Calculated properties

## V2Mo13 (P-1)
DFT-PBEsol results
theoretical band gap: 0.00 eV

## Ti4Ag3 (I4/mmm)
DFT-PBEsol results
bulk modulus B: 123 GPa